Q: What does BEEF-vdW on rev-vdW-DF2 geometries give for an ordered monolayer of the thiol C2H6S (R-SH → RS* + ½ H2, R = ethyl) on bare Mo(110) (remark: not checked against measurements; a small difference, which magnifies errors)?
A: The incremental reaction energy per added molecule (3.58 → 4.09 nm⁻², negative if exothermic) is -2.0 eV and the incremental reaction energy per added molecule (4.09 → 4.77 nm⁻², negative if exothermic) is -2.0 eV.

Q: What does r²SCAN+rVV10 on rev-vdW-DF2 geometries give for an ordered monolayer of the phosphonic acid C11H23O3P (R-PO(OH)2 → RPO3H* + H*, R = undec-10-enyl, H* on a surface anion) on clean monoclinic HfO$_2$($\bar{1}$11) (remark: not checked against measurements; a small difference, which magnifies errors; at one density or more, a proton has passed between the heads, so the equation gives their average form; at one density or more, protons moved, so the layer isn't quite the equation's product)?
A: The incremental reaction energy per added molecule (2.29 → 4.58 nm⁻², negative if exothermic) is -2.5 eV.

Q: What does optB88-vdW//r²SCAN+rVV10 give for an inhibitor layer of butylsilane (bound by SiH3(nBu) → SiC4H10* + H2) on bare Ru(0001) (1.57 nm² cell) (remark: r2SCAN+rVV10 missed its lab check on layers' densities and losses; some protons have moved)?
A: The differential adsorption reaction energy per molecule, 5.1 → 5.7 molecules/nm² (negative = exothermic) is -1.05 eV and the differential adsorption reaction energy per molecule, 5.7 → 6.3 molecules/nm² (negative = exothermic) is -1.46 eV.

Q: What does r²SCAN+rVV10 give for an inhibitor layer of (3-aminopropyl)triethoxysilane (bound by APTES + OH* → SiC9H22NO3* + H2O) on amorphous Al$_2$O$_3$ with 7.2 OH/nm² (1.11 nm² cell) (remark: this method missed its lab check on layers' densities and losses; another form of the layer is likelier; one patch of a glass that a learned potential made; some protons have moved; the slab has a lower form)?
A: The differential adsorption reaction energy per molecule, 0 → 0.9 molecules/nm² (negative = exothermic) is -0.77 eV and the differential adsorption reaction energy per molecule, 0.9 → 1.8 molecules/nm² (negative = exothermic) is -0.36 eV.

Q: What does r²SCAN+rVV10 give for an inhibitor layer of acetic acid (bound by AcOH + OH* → C2H3O2* + H2O) on amorphous RuO$_2$ film on Ru(0001) bearing 3.8 OH/nm² (model of the native oxide on Ru) (1.57 nm² cell) (remark: this method missed its lab check on layers' densities and losses; its electronic state is in doubt; one patch of a glass that a learned potential made; sensitive to the site)?
A: The differential adsorption reaction energy per molecule, 1.3 → 1.9 molecules/nm² (negative = exothermic) is -0.54 eV, the differential adsorption reaction energy per molecule, 1.9 → 2.5 molecules/nm² (negative = exothermic) is -0.36 eV and the differential adsorption reaction energy per molecule, 2.5 → 3.2 molecules/nm² (negative = exothermic) is -0.43 eV.

Q: What does r²SCAN+rVV10 give for an inhibitor layer of thiophene (bound by thiophene → C4H3S* + ½ H2) on clean Cu(111) surface (1.48 nm² cell) (remark: this method missed its lab check on layers' densities and losses)?
A: The differential adsorption reaction energy per molecule, 0 → 0.7 molecules/nm² (negative = exothermic) is -0.26 eV, the differential adsorption reaction energy per molecule, 0.7 → 1.3 molecules/nm² (negative = exothermic) is -0.24 eV, the differential adsorption reaction energy per molecule, 1.3 → 2 molecules/nm² (negative = exothermic) is -0.33 eV, the differential adsorption reaction energy per molecule, 2 → 2.7 molecules/nm² (negative = exothermic) is -0.27 eV, the differential adsorption reaction energy per molecule, 2.7 → 3.4 molecules/nm² (negative = exothermic) is -0.28 eV and the differential adsorption reaction energy per molecule, 3.4 → 4 molecules/nm² (negative = exothermic) is -0.16 eV.

Q: What does r²SCAN+rVV10 give for an inhibitor layer of methanesulfonic acid (bound by MeSO3H → CH3SO3* + ½ H2) on pristine TiN(100) (1.78 nm² cell) (remark: this method missed its lab check on layers' densities and losses)?
A: The differential adsorption reaction energy per molecule, 3.9 → 4.5 molecules/nm² (negative = exothermic) is -2.84 eV, the differential adsorption reaction energy per molecule, 4.5 → 5 molecules/nm² (negative = exothermic) is -2.83 eV and the differential adsorption reaction energy per molecule, 5 → 5.6 molecules/nm² (negative = exothermic) is -2.88 eV.

Task: estimate the ωB97M-V//r²SCAN+rVV10 result for an inhibitor layer of octylphosphonic acid (bound by OctPO3H2 + OH* → PC8H18O3* + H2O) on amorphous SiO$_2$ with 4.1 OH/nm² (1.45 nm² cell) (remark: r2SCAN+rVV10 missed its lab check on layers' densities and losses; one patch of a glass that a learned potential made; the slab has a lower form).
Answer: differential adsorption reaction energy per molecule, 0 → 0.7 molecules/nm² (negative = exothermic) -1.28 eV, differential adsorption reaction energy per molecule, 0.7 → 1.4 molecules/nm² (negative = exothermic) -1.12 eV, differential adsorption reaction energy per molecule, 1.4 → 2.1 molecules/nm² (negative = exothermic) -0.81 eV, differential adsorption reaction energy per molecule, 2.1 → 2.8 molecules/nm² (negative = exothermic) -0.92 eV, differential adsorption reaction energy per molecule, 2.8 → 3.4 molecules/nm² (negative = exothermic) -0.63 eV and differential adsorption reaction energy per molecule, 3.4 → 4.1 molecules/nm² (negative = exothermic) -1.10 eV

Q: What does r²SCAN+rVV10 on rev-vdW-DF2 geometries give for an ordered monolayer of the thiol C6H5F9S (R-SH → RS* + H*, R = 1H,1H,2H,2H-perfluorohexyl, H* on a surface anion) on clean Cu$_2$O(111) (remark: not checked against measurements; a non-stoichiometric surface may be more stable; a small difference, which magnifies errors; at one density or more, includes a rearrangement of the surface)?
A: The incremental reaction energy per added molecule (1.61 → 2.15 nm⁻², negative if exothermic) is -2.6 eV and the incremental reaction energy per added molecule (2.15 → 3.23 nm⁻², negative if exothermic) is -1.9 eV.

Task: estimate the optB88-vdW on rev-vdW-DF2 geometries result for an ordered monolayer of the thiol C11H24OS (R-SH → RS* + ½ H2, R = 11-hydroxyundecyl) on bare Co(0001) surface (remark: not checked against measurements; a small difference, which magnifies errors).
Answer: incremental reaction energy per added molecule (3.81 → 4.76 nm⁻², negative if exothermic) -3.2 eV and incremental reaction energy per added molecule (4.76 → 5.44 nm⁻², negative if exothermic) -3.3 eV

Q: What does optB88-vdW//r²SCAN+rVV10 give for an inhibitor layer of benzotriazole (bound by benzotriazole → C6H5N3*) on clean W(110) surface (1.48 nm² cell) (remark: r2SCAN+rVV10 missed its lab check on layers' densities and losses; sensitive to the site)?
A: The differential adsorption reaction energy per molecule, 0 → 0.7 molecules/nm² (negative = exothermic) is -5.25 eV, the differential adsorption reaction energy per molecule, 0.7 → 1.3 molecules/nm² (negative = exothermic) is -5.41 eV, the differential adsorption reaction energy per molecule, 1.3 → 2 molecules/nm² (negative = exothermic) is -4.43 eV and the differential adsorption reaction energy per molecule, 2 → 2.7 molecules/nm² (negative = exothermic) is -3.11 eV.

Q: What does rev-vdW-DF2//r²SCAN+rVV10 give for an inhibitor layer of trimethoxy(propyl)silane (bound by Si(nPr)(OMe)3 + H* → SiC5H13O2* + CH4O) on β-Si$_3$N$_4$(0001) with 6.0 × 10¹⁴ cm⁻² OH and 6.0 × 10¹⁴ cm⁻² NH (1.50 nm² cell) (remark: r2SCAN+rVV10 missed its lab check on layers' densities and losses; the slab has a lower form; this layer may not form)?
A: The differential adsorption reaction energy per molecule, 0 → 0.7 molecules/nm² (negative = exothermic) is -0.72 eV, the differential adsorption reaction energy per molecule, 0.7 → 1.3 molecules/nm² (negative = exothermic) is -0.71 eV, the differential adsorption reaction energy per molecule, 1.3 → 2 molecules/nm² (negative = exothermic) is -0.68 eV and the differential adsorption reaction energy per molecule, 2 → 2.7 molecules/nm² (negative = exothermic) is 0.31 eV.